cesium zinc aluminum antimonide (CsZnAlSb2) [I-4m2]
functional: DFT (r2SCAN)
magnetization M: 0.00 Bohr magnetons per atom

Pd3Zn2Al intermetallic [P4/mmm]
functional: DFT (r2SCAN)
computed bandgap: 0.00 eV

Ti2ClF7 [Cm]
functional: r2SCAN+rVV10
mass density: 2.99 g/cm^3
cohesive energy Ec: 5.16 eV atom⁻¹

calcium chromium niobium oxide (Ca2CrNbO6) [P21/c]
functional: r2SCAN+U
mass density: 4.63 g/cm^3
decomposition energy (negative if stable): 32 meV per atom

cesium tin telluride (Cs2Sn2Te3) [I213]
functional: DFT (r2SCAN)
average volume per atom: 56.8 A^3/atom

cesium bismuth copper chloride (Cs2BiCuCl6) [P4mm]
functional: HSEsol
magnetization M: 0.00 Bohr magnetons per atom

Lu5IrPb4 intermetallic [P4/mcc]
functional: DFT (r2SCAN)
average volume per atom: 26.5 A^3/atom

VO2 [Pbca]
functional: DFT (r2SCAN)
E_f: -2.64 eV atom⁻¹
experiment: V2O4 (α, P21/c): formation enthalpy -341.1 kcal/mol (298 K)

yttrium osmium chloride (YOsCl) [P4/nmm]
functional: DFT (PBE)
average volume per atom: 23.7 A^3/atom

La3NbO6 [R-3c]
functional: DFT (PBE)
mass density: 7.08 g/cm^3
decomposition energy (negative if stable): 225 meV per atom
cohesive energy Ec: 6.82 eV atom⁻¹
D(EF): 0.26 per eV per atom

potassium sodium cadmium telluride (KNaCdTe2) [P2/m]
functional: DFT (r2SCAN)
mass density: 4.10 g/cm^3
decomposition energy (negative if stable): -12 meV per atom
cohesive energy Ec: 2.50 eV atom⁻¹

KFeCl4 [F-43m]
functional: r2SCAN+rVV10
highest magnetic moment on any atom: 3.80 Bohr magnetons
net magnetization: 0.13 T
energy of the lowest non-ferromagnetic order relative to the ferromagnetic state: 0.0 meV per magnetic atom

NbSeSCl2 [C2/m]
functional: hybrid DFT (HSE06)
computed smallest valence-to-conduction band separation at the same k-point: 2.17 eV

potassium sodium selenide (KNaSe) [Pnma]
functional: r2SCAN+rVV10
computed smallest valence-to-conduction band separation at the same k-point: 2.75 eV

silver tantalum telluride (Ag3TaTe4) [P-43m]
functional: r2SCAN+rVV10
mass density: 6.57 g/cm^3
decomposition energy (negative if stable): 0 meV per atom
cohesive energy Ec: 3.70 eV atom⁻¹

lithium gold oxide (Li3AuO3) [P42/mnm]
functional: hybrid DFT (HSE06)
computed bandgap: 3.60 eV

manganese platinum oxide (MnPtO3) [R-3]
functional: DFT (r2SCAN)
mass density: 8.74 g/cm^3
decomposition energy (negative if stable): 238 meV per atom
cohesive energy Ec: 4.65 eV atom⁻¹

Li2GeTeO6 [R3]
functional: r2SCAN+rVV10
mass density: 5.55 g/cm^3
cohesive energy Ec: 4.44 eV atom⁻¹

strontium cobalt oxide (SrCo3O6) [C2/m]
functional: r2SCAN+U
magnetization M: 0.00 Bohr magnetons per atom

nickel manganese telluride (NiMnTe) [F-43m]
functional: DFT (r2SCAN)
E_f: -0.33 eV atom⁻¹

potassium beryllium hydride (K2Be5H12) [P1]
functional: DFT (r2SCAN)
E_f: -0.20 eV atom⁻¹

strontium aluminum silicide (Sr3Al2Si4) [P-62m]
functional: DFT (r2SCAN)
magnetization M: 0.00 Bohr magnetons per atom

cubic perovskite TlMnCl3 [Pm-3m], transition: Néel
functional: r2SCAN+rVV10 fit to orders
Curie-Weiss temperature from energy mapping: -363 K
spin-wave bandwidth from exchange constants fitted to magnetic orderings: 31 meV
magnon velocity from energy mapping: 13.3 km/s
experiment: Curie-Weiss temperature -231 K (powder, fit above 160 K)

tavorite-type FeSO5H
functional: DFT (PBEsol)
mass density: 3.32 g/cm^3